DFT results

Compound, Symmetry, Functional, Result
Ta2Co3Ni3Al4, I4/mmm, r2SCAN, density 9.270 g cm⁻³; average nearest-neighbor distance 2.470 Å; unit-cell parameter a 3.959 Å; c lattice constant 18.81 Å; average nearest-neighbor distance around Co (CN = 8) 2.527 Å; average nearest-neighbor distance around Ni (CN = 8) 2.530 Å
Fe₂Ir intermetallic, "C2/m, No. 12", HISS, net spin moment 2.40 Bohr magnetons per atom